Simulation summary

r2SCAN+SOC gives MgSc<sub>2</sub>Ru<sub>4</sub>Al (space group P4/mmm) a N(E) within ~0.4 eV of E<sub>F</sub> of 0.938 states/eV per atom.
WC gives SrPd<sub>2</sub>Bi (space group R-3m) (remark: doubtful) a N(E) within ~0.4 eV of E<sub>F</sub> of 0.473 states/eV per atom.
r2SCAN-L predicts that Ag<sub>12</sub>Zn<sub>3</sub>Ga (space group P4/mmm) has a N(E) within ~0.4 eV of E<sub>F</sub> of 0.287 states/eV per atom.
PBEsol predicts that a neutral W vacancy in Ta2WRu (space group Fm-3m) (32-atom cell) has a N(E) within ~0.4 eV of E<sub>F</sub> of 0.440 states/eV per atom.
rev-vdW-DF2 gives Pt<sub>3</sub>In<sub>4</sub> (space group R-3m) a N(E) within ~0.4 eV of E<sub>F</sub> of 0.422 states/eV per atom.
OFR2 gives HfTaVSi<sub>6</sub> (space group P2) a N(E) within ~0.4 eV of E<sub>F</sub> of 0.291 states/eV per atom.
OFR2 gives an In dopant on a Ta site in TaS<sub>2</sub> (space group R-3m) (25% In doping) a N(E) within ~0.4 eV of E<sub>F</sub> of 0.364 states/eV per atom.
AM05 predicts that ZrPdAl5 (space group P4/mmm) has a N(E) within ~0.4 eV of E<sub>F</sub> of 0.399 states/eV per atom.
r2SCAN predicts that a Ni dopant on a Pd site (8-fold site) in Mg<sub>3</sub>Pd<sub>4</sub>Al<sub>2</sub> (space group P-3m1) (on 1 of 16 sublattice sites) has a N(E) within ~0.4 eV of E<sub>F</sub> of 0.363 states/eV per atom.
r2SCAN predicts that a neutral Cr vacancy defect in CrNi<sub>2</sub> (space group I4/mmm) (27-site supercell) has a N(E) within ~0.4 eV of E<sub>F</sub> of 1.145 states/eV per atom.
vdW-DF-cx predicts that a neutral Pt-on-Rh antisite in Ca<sub>6</sub>RhPt (space group P-31c) (32-site supercell) has a N(E) within ~0.4 eV of E<sub>F</sub> of 0.526 states/eV per atom.
SOGGA predicts that a Pd dopant on a Ni site (site 3 of 3) in ScNi<sub>7</sub> (space group P-6m2) (on 1 of 21 sublattice sites) has a N(E) within ~0.4 eV of E<sub>F</sub> of 1.340 states/eV per atom, a spin polarisation near the Fermi level of -39.30 %, a total spin moment m<sub>s</sub> of the cell of 6.97 Bohr magnetons and a maximum local spin moment of 0.454 Bohr magnetons.
HSE06 predicts that Ta substituting for Mo in TiWMo2Co12 (space group P-6m2) (1 in 6) has a N(E) within ~0.4 eV of E<sub>F</sub> of 0.435 states/eV per atom.
HSE06 gives a Ga dopant on a Zn site in Ba<sub>2</sub>CuZnO<sub>4</sub> (space group P4/mmm) (on 1 of 4 sublattice sites) (remark: doubtful) a N(E) within ~0.4 eV of E<sub>F</sub> of 0.143 states/eV per atom.
PBEsol gives ScNbRuRh (space group F-43m) a N(E) within ~0.4 eV of E<sub>F</sub> of 0.791 states/eV per atom.
HSE06+D3(BJ) gives mitrofanovite Pt<sub>3</sub>Te<sub>4</sub> a N(E) within ~0.4 eV of E<sub>F</sub> of 0.259 states/eV per atom.
HISS predicts that Nb<sub>3</sub>VGa<sub>2</sub>C<sub>2</sub> (space group P3m1) has a N(E) within ~0.4 eV of E<sub>F</sub> of 0.332 states/eV per atom.
r2SCAN+SOC gives P substituting for C in La5Pb3C (space group P63/mcm) (1 in 4) a N(E) within ~0.4 eV of E<sub>F</sub> of 0.704 states/eV per atom.
r2SCAN gives a neutral native Ag interstitial in Au<sub>2</sub>Ag (space group I4<sub>1</sub>/amd) (24-site supercell) a N(E) within ~0.4 eV of E<sub>F</sub> of 0.262 states/eV per atom.
r2SCAN predicts that Sr2Au3Ga (space group Pmm2) has a N(E) within ~0.4 eV of E<sub>F</sub> of 0.494 states/eV per atom.
r2SCAN predicts that Hf<sub>4</sub>Zr<sub>2</sub>CN<sub>5</sub> (space group C2/m) has a N(E) within ~0.4 eV of E<sub>F</sub> of 0.278 states/eV per atom.
r2SCAN gives a neutral Ir-on-Hf antisite (14-fold site) in Hf<sub>6</sub>IrSb<sub>2</sub> (space group P31m) (27-site supercell) a N(E) within ~0.4 eV of E<sub>F</sub> of 0.604 states/eV per atom.
HSE06 gives Sr<sub>2</sub>Cu<sub>3</sub>InGe<sub>4</sub> (space group P-4m2) a N(E) within ~0.4 eV of E<sub>F</sub> of 0.267 states/eV per atom.
PBEsol gives a neutral Si vacancy defect in LaAuSi (space group P6<sub>3</sub>/mmc) (24-site supercell) a N(E) within ~0.4 eV of E<sub>F</sub> of 0.642 states/eV per atom.